DFT results

According to HSE06, Sr4Po3S in Pm-3m (remark: doubtful: the cell and its end members may not have kept one structure) has an energy of mixing from SrPo and SrS in the Fm-3m structure of 101.4 meV/atom.